At the r²SCAN level, MgCd2Te2S [Imm2] shows an enthalpy of mixing ΔH_mix from the Imm2 end members MgCd2S3 and MgCd2Te3 of 9.612 meV per atom.